Simulation summary

Compound, System, Functional, Remark, Result
InAs(110) clean surface, "reaction SiH3(NiPr2) → SiH3* + NiPr2* (dissociative adsorption), 1.57 nm² cell", transition-state theory on HSE06-D3(BJ)//r2SCAN+rVV10, r2SCAN+rVV10 missed its lab check on barriers; a lower path may exist, "log10 of the rate constant of crossing the barrier in s⁻¹ (from the adsorbed state, 100 °C) -6.2; log10 of the rate constant of crossing the barrier in s⁻¹ (from the adsorbed state, 200 °C) -2.3; log10 of the rate constant of crossing the barrier in s⁻¹ (from the adsorbed state, 300 °C) 0.3; log10 of the rate constant of crossing the barrier in s⁻¹ (from the adsorbed state, 400 °C) 2.0"
β-Si₃N₄(0001) terminated with 6.0 NH₂ and 6.0 NH groups per nm², "reaction N-WCl4* + N2H4 → N-WCl3(NHNH2)* + HCl (co-reactant's ligand exchange; following N-H* + WCl5 → N-WCl4* + HCl; the grafted W is bonded to one N of the surface; one surface proton has also moved), 1.50 nm² cell", transition-state theory on r2SCAN+rVV10, this method missed its lab check on barriers; a lower path may exist; the products lie above the transition state, "log10 of the rate constant of crossing the barrier in s⁻¹ (from the adsorbed state, 400 °C) 5.4"
OH-terminated amorphous SiO₂ (4.1 OH nm⁻²), "reaction O-H* + O-Ga(OH)2* → (O)2Ga(OH)* + H2O (condensation; following O-H* + GaMe3 → O-GaMe2* + CH4 and then O-GaMe2* + H2O → O-GaMe(OH)* + CH4 and then O-GaMe(OH)* + H2O → O-Ga(OH)2* + CH4; the grafted Ga is bonded to one O and one OH of the surface), 1.45 nm² cell", transition-state theory on HSE06-D3(BJ)//r2SCAN+rVV10 with a CCSD(T) cluster correction, not checked against measurements; one patch of a glass that a learned potential made; the products lie above the transition state, log10 of the rate constant of crossing the barrier in s⁻¹ (100 °C) 6.6; log10 of the rate constant of crossing the barrier in s⁻¹ (200 °C) 7.8; log10 of the rate constant of crossing the barrier in s⁻¹ (300 °C) 8.6; log10 of the rate constant of crossing the barrier in s⁻¹ (400 °C) 9.2
Ge(100)(2×1) with two H atoms per dimer (one on each Ge), "etch step (*Ge)2(*GeH)GeF + HF(g) + NH3(g) → (*Ge)2GeF2 + *GeH2 + NH3(g) (HF breaking the Ge-Ge dimer bond, with NH3 as the proton's relay), 1.28 nm² cell", transition-state theory on r2SCAN+rVV10, this method missed its lab check on barriers, "log10 of the rate constant of crossing the barrier in s⁻¹ (from the adsorbed state, 25 °C) -2.0; log10 of the rate constant of crossing the barrier in s⁻¹ (from the adsorbed state, 250 °C) 4.5"
otherwise clean GaAs(110), "reaction CH3* + H* → CH4(g) (recombinative desorption) at two bonded surface atoms (Ga-CH3 and Bi-H), 1.35 nm² cell", transition-state theory on HSE06-D3(BJ)//r2SCAN+rVV10, r2SCAN+rVV10 missed its lab check on barriers, log10 of the rate constant of crossing the barrier in s⁻¹ (400 °C) 5.7; log10 of the rate constant of crossing the barrier in s⁻¹ (550 °C) 7.0; log10 of the rate constant of crossing the barrier in s⁻¹ (700 °C) 7.9
"H:Si₀.₅Ge₀.₅(100)-2×1 (two H per dimer, one on each atom)", "reaction Si-H* + AlCl3 → Si-AlCl2* + HCl (ligand exchange on a hydrogen-ended surface), 1.22 nm² cell", transition-state theory on ωB97M-V//r2SCAN+rVV10, not checked against measurements; one random arrangement of the alloy; the products lie above the transition state, "log10 of the rate constant of crossing the barrier in s⁻¹ (from the adsorbed state, 300 °C) -1.5; log10 of the rate constant of crossing the barrier in s⁻¹ (from the adsorbed state, 400 °C) 0.7"
"(010)-oriented β-Ga₂O₃ with a hydroxylated surface, 5.8 terminal and 5.8 bridge-bonded OH per nm²", "reaction O-H* + ZrCp(NMe2)3 → O-Zr(C5H5)(NMe2)2* + HNMe2 (first ligand exchange), 1.37 nm² cell", transition-state theory on r2SCAN+rVV10, this method missed its lab check on barriers; a barrierless path may exist; a lower path may exist, "log10 of the rate constant of crossing the barrier in s⁻¹ (from the adsorbed state, 100 °C) 10.2; log10 of the rate constant of crossing the barrier in s⁻¹ (from the adsorbed state, 200 °C) 10.5; log10 of the rate constant of crossing the barrier in s⁻¹ (from the adsorbed state, 300 °C) 10.7; log10 of the rate constant of crossing the barrier in s⁻¹ (from the adsorbed state, 400 °C) 10.9"
"fluorinated bixbyite Y2O3(111), with 9.3 F per nm²", "etch step *YF3 + *O + HF(g) + HF(g) → *YF3-F + *O-H + HF(g) (HF splitting its H-F bond over YF3 and O, with a second HF as the proton's relay), 1.94 nm² cell", transition-state theory on r2SCAN+rVV10, "not checked against measurements; the products lie above the transition state; the surface has many forms, and lower ones may exist", "log10 of the rate constant of crossing the barrier in s⁻¹ (from the adsorbed state, 25 °C) -2.2; log10 of the rate constant of crossing the barrier in s⁻¹ (from the adsorbed state, 250 °C) 4.4; log10 of the rate constant of crossing the barrier in s⁻¹ (from the adsorbed state, 600 °C) 8.0"